compound  symmetry  system  method  remark  result
CdPbSn₂Te₄  P2/m  neutral Cd antisite on the Pb site, 32-atom simulation cell  HSE  -  computed electronic gap between occupied and empty levels 0.030 eV
F₆FeGaRb  P312  -  CAM-B3LYP  -  computed electronic gap between occupied and empty levels 6.851 eV; highest spin moment of any atom 3.627 μ_B
MgLaZnIn  F-43m  Hg substituting for In, 25% Hg  r²SCAN  -  computed electronic gap between occupied and empty levels 0.000 eV
In₃SSe₂  P3m1  As atom occupying a Se lattice site (site 1 of 4), 1-in-12 replacement  LDA  -  computed electronic gap between occupied and empty levels 0.000 eV
In₃NP₂  I4̄m2  O atom occupying a P lattice site, 1-in-10 replacement  HSE  -  computed electronic gap between occupied and empty levels 0.000 eV
In3GaSb4  P-4m2  -  optB86b-vdW  -  computed electronic gap between occupied and empty levels 0.000 eV
SSb₂Sn₂Te₄  P3̄m1  -  LDA  -  computed electronic gap between occupied and empty levels 0.059 eV
alpha-Mg₃N₂  -  Ni atom occupying a Mg lattice site, 1-in-24 replacement  LDA  -  computed electronic gap between occupied and empty levels 0.147 eV
rock-salt SnTe  -  -  LDA  doubtful: the k-points may have missed a band edge, or a crossing of bands  computed electronic gap between occupied and empty levels 0.025 eV
Hg4SSe2Te  I-42m  neutral Hg-on-Se antisite, 32-atom cell  vdW-DF3-opt2  -  computed electronic gap between occupied and empty levels 0.000 eV
Ba₄CoO₈Ta  Cmmm  -  HSE  -  computed electronic gap between occupied and empty levels 2.816 eV; highest spin moment of any atom 3.115 μ_B
cubic HgTe  F4̄3m  -  PBEsol+D3  -  computed electronic gap between occupied and empty levels 0.000 eV
As₂GaIn₇P₆  P3m1  -  GGA-PBEsol  -  computed electronic gap between occupied and empty levels 0.000 eV
BaCrS₂  P4/nmm  Al atom occupying a Cr lattice site, 1-in-8 replacement  r²SCAN  doubtful: the moment doesn't fit the electron count, so bands are partly filled on this k-mesh  computed electronic gap between occupied and empty levels 0.000 eV
BaNbO₃  P6₃/mmc  -  M08-SO  -  computed electronic gap between occupied and empty levels 3.526 eV
AlAs₇Ga₇Sb  R3m  -  r²SCAN+rVV10  -  computed electronic gap between occupied and empty levels 0.120 eV